Calculated properties

Na1 P1 Rb2 (P63/mmc) was studied in vdW-DF2 (remark: doubtful: it includes the strain energy of another functional's geometry), where its formation energy equals -0.38 eV/atom. Within PBEsol, As4 Hf1 Ni2 Pd2 Ti1 Zr1 (Pm) is found to have a volume of 16.1 Å³/atom. Within HSE06+D3(BJ), Mg substituting for Ag (Mg_Ag) in Ag1 Ca1 Cl1 Se1 (R-3m) (1 in 8) is found to have a calculated widest gap near the Fermi level of 2.353 eV and a calculated gap between filled and empty levels of 0.000 eV. Within LDA, Sr3TaTi2O9 (P-3m1) is found to have a density of states within about 0.4 eV of the Fermi level of 0.197 states/eV per atom. Within PBEsol, a neutral missing Ir atom (v_Ir) (next to 2 Fe, 6 Ir and 4 Rh) in Fe1 Ir2 Rh1 (Pmm2) (32-atom cell) (remark: not the ground state) is found to have a density of states within about 0.4 eV of the Fermi level of 1.144 states/eV per atom, a spin polarisation near the Fermi level of -4.94 %, a net spin moment of the cell of 19.9 μB and a largest spin moment on one atom of 2.655 μB. Sc5 Se5 Si1 (C2/m) was studied in r2SCAN, where its volume equals 22.1 Å³/atom. Within r²SCAN+SOC, Ba3Au2Zn2P4 (P-3m1) is found to have a density of states within about 0.4 eV of the Fermi level of 0.156 states/eV per atom. Within PBEsol, Ni substituting for Ge (Ni_Ge) in chalcopyrite cadmium germanium phosphide (I-42d) (1 in 8) (remark: doubtful) is found to have a net spin moment of the cell of 0.146 μB and a largest spin moment on one atom of 0.055 μB. Within r²SCAN+SOC, the (11-20) facet of Au3 In1 Sc4 (R-3m) (7.2 Å film) is found to have a density of states within about 0.2 eV of the Fermi level of 0.741 states/eV per atom. Within MACE-MPA-0+D3(BJ) (machine-learned potential), the (010) surface of Ba5Bi2O2 (C2/m) (11.1 Å film) is found to have a surface energy of 0.47 J/m2. Within N12, the (010) facet of Li3 O4 Os1 (C2/m) (7.2 Å film) (remark: not the ground state) is found to have a magnetic moment of 0.17 μB/atom. Within HLE17, the (010) facet of Au1 Bi1 Ca1 Se3 (P21/m) (4.0 Å film) is found to have an electron affinity of 4.81 eV. Within r2SCAN, S substituting for Te in MgPd7Te2 (Fmmm) (1 in 6) is found to have a density of states within about 0.4 eV of the Fermi level of 0.474 states/eV per atom. The (100) facet of In3 Mg2 Pd2 (C2/m) (13.7 Å film) was studied in HSE06 (remark: doubtful: it includes the strain energy of another functional's geometry), where its surface energy equals 0.94 J/m2. Within r2SCAN, Au1 Ba1 Mg1 (P31m) is found to have a density of states within about 0.4 eV of the Fermi level of 0.652 states/eV per atom. Within PBEsol, the (100) surface of Hg3STe2 (Imm2) (6.7 Å film) is found to have an ionization potential of 5.09 eV.